At the r²SCAN molecular dynamics level, one impact of a neutral 35 eV Ar atom on adsorbate-free Si0.5Ge0.5(100) with p(2×2) dimer buckling (incident along the normal, aimed at a point 0.1 Å from the highest atom, which is Ge, on a line that passes 0.09 Å from Ge at the top and 1.84 Å from Ge 1.7 Å below the top, slab at 0 K, depths below the host's highest atom, negative above it) (remark: the slab is thin for this impact; one trajectory, not a mean) shows a projectile depth after 1 fs of -3.87 Å, a projectile depth after 6 fs of -3.22 Å, a projectile depth after 11 fs of -2.57 Å, a projectile depth after 16.2 fs of -1.92 Å, a projectile depth after 23.4 fs of -1.23 Å and a projectile depth after 43.8 fs of -1.71 Å.

At the r²SCAN molecular dynamics level, one impact of a neutral 50 eV Ar atom on low-quartz SiO2(0001) with 9.7 geminal silanols per square nanometre, in which 9.7 OH per square nanometre have been exchanged for Cl (normal incidence, impact parameter 1.93 Å to Cl (0.7 Å above the top) and 0.54 Å to O (1.4 Å below the top), slab at 0 K, at the instant of peak force on the projectile) (remark: the slab is thin for this impact; one trajectory, not a mean) shows a height of the topmost host atom minus that of the projectile of 0.41 Å.

According to r²SCAN molecular dynamics, one impact of a neutral 25 eV He atom on clean Si(100)-p(2×2) asymmetric-dimer surface after addition of 13.5 F/nm² (normally incident, aimed 0.72 Å from F at height 1.0 Å and 1.81 Å from Si at depth 0.2 Å, substrate temperature 0 K, depths relative to the highest substrate atom, negative above it) (remark: one trajectory, not a mean) has a projectile depth after 12.9 fs of -0.48 Å, a projectile depth after 15.1 fs of -0.25 Å, a projectile depth after 24 fs of 0.34 Å, a projectile depth after 25.1 fs of 0.43 Å, a projectile depth after 43.9 fs of 0.66 Å and a projectile depth after 58.9 fs of -1.48 Å.

At the r²SCAN molecular dynamics level, one impact of a neutral 25 eV He atom on clean (100) surface of tungsten (incidence along the surface normal, impact parameter 0.93 Å with respect to first-layer W and 1.44 Å with respect to W at 1.5 Å depth, surface temperature 0 K, depth counted downward from the top host atom) (remark: one trajectory, not a mean) shows a projectile depth after 415.6 fs of 4.43 Å.